Task: estimate the LDA on r2SCAN+rVV10 geometries result for an unsupported 6-cation-layer (011) slab cleaved from ferroelectric o-ZrO2 (Pca21) (polar c axis, 1 O²⁻ moved from the negative face to the positive face per 1×2 surface supercell of 76 Å²) (remark: not checked against measurements; the bare film is only metastable).
Answer: E(film with charges on its faces) − E(bare film), per charge pair -2.250 eV